| formula | space group | theory | result |
|---|---|---|---|
| Fe3Rh4Zn | R-3m, #166 | r2SCAN meta-GGA | EFG V_zz (Zn) 0.39 ×10²¹ V/m²; asymmetry parameter η of the Zn EFG tensor 0.00; unsigned quadrupole coupling constant (QCC) of Zn 1.14 MHz; highest NQR transition frequency for Zn 0.342 MHz |
| Co2NbO24P6Ti3 | R3, #146 | r²SCAN+U | EFG V_zz (Nb) -3.74 ×10²¹ V/m²; asymmetry parameter η of the Nb EFG tensor 0.00; unsigned quadrupole coupling constant (QCC) of Nb 28.9 MHz; highest NQR transition frequency for Nb 4.82 MHz |
| Y4GaS2 | Cmcm | r2SCAN meta-GGA | EFG V_zz (Ga) -2.30 ×10²¹ V/m²; asymmetry parameter η of the Ga EFG tensor 0.82; unsigned quadrupole coupling constant (QCC) of Ga 9.50 MHz; highest NQR transition frequency for Ga 5.26 MHz; EFG V_zz (S) -1.00 ×10²¹ V/m²; asymmetry parameter η of the S EFG tensor 0.66 |
| Ni5CuGa6 | Cmmm | r2SCAN meta-GGA | EFG V_zz (Cu) -0.18 ×10²¹ V/m²; asymmetry parameter η of the Cu EFG tensor 0.86; unsigned quadrupole coupling constant (QCC) of Cu 0.942 MHz; highest NQR transition frequency for Cu 0.526 MHz |
| In3La2 | Fdd2, #43 | r2SCAN meta-GGA | EFG V_zz (La) 2.84 ×10²¹ V/m²; asymmetry parameter η of the La EFG tensor 0.32; unsigned quadrupole coupling constant (QCC) of La 14.1 MHz; highest NQR transition frequency for La 3.00 MHz |
| Ag2F8FeSr | P2/m, #10 | r²SCAN+U | EFG V_zz (Ag) -9.94 ×10²¹ V/m²; asymmetry parameter η of the Ag EFG tensor 0.62; EFG V_zz (Sr) 7.26 ×10²¹ V/m²; asymmetry parameter η of the Sr EFG tensor 0.66; unsigned quadrupole coupling constant (QCC) of Sr 53.6 MHz; highest NQR transition frequency for Sr 8.61 MHz |
| BaIrO5Zn | C2/c, #15 | r2SCAN meta-GGA | EFG V_zz (Ba) 17.2 ×10²¹ V/m²; asymmetry parameter η of the Ba EFG tensor 0.48; unsigned quadrupole coupling constant (QCC) of Ba 98.1 MHz; highest NQR transition frequency for Ba 50.9 MHz; EFG V_zz (Zn) 2.71 ×10²¹ V/m²; asymmetry parameter η of the Zn EFG tensor 0.39 |
| ordered ZnGa2.25Al2.75 | Cmmm, #65 | r2SCAN meta-GGA | EFG V_zz (Zn) -1.73 ×10²¹ V/m²; asymmetry parameter η of the Zn EFG tensor 0.52; unsigned quadrupole coupling constant (QCC) of Zn 5.11 MHz; highest NQR transition frequency for Zn 1.46 MHz |
| CCo2Nb4 | Fd-3m, #227 | r2SCAN meta-GGA | EFG V_zz (Co) 1.68 ×10²¹ V/m²; asymmetry parameter η of the Co EFG tensor 0.00; unsigned quadrupole coupling constant (QCC) of Co 17.1 MHz; highest NQR transition frequency for Co 3.66 MHz; EFG V_zz (C) -0.04 ×10²¹ V/m²; asymmetry parameter η of the C EFG tensor 0.00 |
| Ag2PdS | Cmcm, #63 | r2SCAN meta-GGA | EFG V_zz (Ag) 6.54 ×10²¹ V/m²; asymmetry parameter η of the Ag EFG tensor 0.41; EFG V_zz (S) 2.96 ×10²¹ V/m²; asymmetry parameter η of the S EFG tensor 0.83; unsigned quadrupole coupling constant (QCC) of S 4.97 MHz; highest NQR transition frequency for S 2.75 MHz |
| HfTi2NiPd3As4 | Pm | r2SCAN meta-GGA | EFG V_zz (Hf) -6.43 ×10²¹ V/m²; asymmetry parameter η of the Hf EFG tensor 0.20; unsigned quadrupole coupling constant (QCC) of Hf 524 MHz; highest NQR transition frequency for Hf 112 MHz; EFG V_zz (Ni) 3.43 ×10²¹ V/m²; asymmetry parameter η of the Ni EFG tensor 0.15 |
| Ga2MgPd2Zr | P-3m1, #164 | r2SCAN meta-GGA | EFG V_zz (Ga) 12.9 ×10²¹ V/m²; asymmetry parameter η of the Ga EFG tensor 0.00; unsigned quadrupole coupling constant (QCC) of Ga 53.4 MHz; highest NQR transition frequency for Ga 26.7 MHz |